Computed values

Rh2CoNiAl4 in P4/mmm, point defect Al_{Co}[0], 32-atom host supercell | DFT (PBEsol) (remark: doubtful) | net spin magnetization integrated over the cell: 0.892 μ_B
MoReS4 in Pm, sheet, 1 layer | rev-vdW-DF2 | DOS within ~0.2 eV of EF: 0.518 states/eV per atom
WMoS2Se2 in P-6m2, point defect V_{Mo}[0], 24-atom host supercell | DFT-LDA (remark: doubtful: the moment doesn't fit the electron count, so bands are partly filled on this k-mesh) | net spin magnetization integrated over the cell: 1.781 μ_B | largest on-site spin moment: 0.256 μ_B
Na5NiSO2 in P4/mmm, neutral Ni vacancy, 36-atom cell | DFT (PBEsol) | mean radial shift ⟨Δr⟩ of the defect's first neighbours (negative if inward): 0.061 angstrom | maximum host-atom displacement: 0.111 angstrom
In5P2AsSb2 (11-20) in R3m, 8.7 Å slab | r2SCAN meta-GGA | avg. NN distance rNN: 2.622 angstrom | vertical distance between the film's topmost and bottommost nuclei: 7.718 angstrom | shortest interatomic contact: 2.518 angstrom
TaC in P63mc | DFT (PBEsol) | DOS within ~0.4 eV of EF: 0.359 states/eV per atom
CdHgZnS3 (11-20) in P3m1, 8.0 Å slab | DFT (PBE) (remark: doubtful: it includes the strain energy of another functional's geometry) | surface energy: 0.2 J/m2
SnGe3O4, 2D sheet | r2SCAN meta-GGA | mh* (harmonic average over directions): 1.135 m₀
Ag (11-20) in R-3m, 5.7 Å slab | DFT (PBEsol) | DOS within ~0.2 eV of EF: 0.369 states/eV per atom
RuTi (110) in Pm-3m, 12.8 Å slab | DFT (PBEsol) (remark: doubtful: it includes the strain energy of another functional's geometry) | surface energy: 2.8 J/m2
Hf2SSe2Te in P3m1 | r2SCAN meta-GGA (remark: doubtful) | DOS within ~0.4 eV of EF: 0.123 states/eV per atom
TaNbSSe3 in P3m1, point defect In_{Ta}, 1 out of 4 | PBE+D3(BJ) | ΔE_sub: 3.2 eV
alpha-Ti in P63/mmc, Sc substituting for Ti, 1 in 36 | r2SCAN meta-GGA | unit cell dimension a: 2.946 angstrom | unit-cell parameter c: 4.645 angstrom | average distance from the dopant site to its 12 nearest neighbors: 2.952 angstrom | lattice volume change on a per-atom basis: 0.914 %
Pb3SSe2 (001) in Immm, 13.0 Å slab | r2SCAN meta-GGA (remark: doubtful: it includes the strain energy of another functional's geometry) | surface energy: 0.3 J/m2
KCl | DFT (PBE) | formation energy: -2.0 eV/atom [experiment: formation enthalpy -435.9 kJ/mol (sylvite, 298 K)]
Cd2MgZnSe4 in Pm | PET-OMat-S (machine-learned potential) | shear modulus (VRH average): 17.33 GPa | Young's modulus E in the Hill approximation: 46.24 GPa | maximum zone-centre phonon frequency ω_max of the modelled cell: 275.3 cm^-1 | formation energy referenced to the Pmc21 phases of CdZnSe2 and CdMgSe2: 3.334 meV/atom | VRH Poisson's ratio: 0.334 | longitudinal wave speed cL in a polycrystal: 3.824 km s⁻¹
CdHgSeTe (11-20) in R3m, 8.9 Å slab | HSE06 hybrid DFT | calculated direct gap Eg,dir: 1.554 eV
Ag2Ni3Sn2 (001) in C2/m, 10.0 Å slab | DFT (PBE) | DOS within ~0.2 eV of EF: 0.643 states/eV per atom
AuGa in Pnma, (010) surface, 5.6 Å film | RPBE (remark: doubtful) | DOS within ~0.2 eV of EF: 0.317 states/eV per atom
ZrGeSi (001) in C2/c, 4.5 Å slab | PET-OMat-S (machine-learned potential) | surface energy: 1.3 J/m2
YSc3InN5 in I4mm | DFT (PBEsol) | unit cell dimension a: 3.255 angstrom | unit-cell parameter c: 22.90 angstrom
InGaTe2 in P63mc, sheet, 3 layers | optB86b-vdW (remark: doubtful) | conduction band minimum below the vacuum level: 4.3 eV
Sb4Se3Te3, point defect Bi_{Se} (site 3 of 3) in a sheet, 1 out of 6 | SCAN (remark: doubtful) | electron work function: 5.1 eV
tetragonal GeO2 (100), 4.4 Å slab | PBEsol+D3(BJ) | calculated energy gap: 2.7 eV [experiment: bulk GeO2 (rutile, P42/mnm): band gap 4.68 eV]